First-principles data

According to r2SCAN+D3(BJ), Ga2Mg2Se3Te2 [C2/m] has a cell volume per atom of 25 Å3/atom.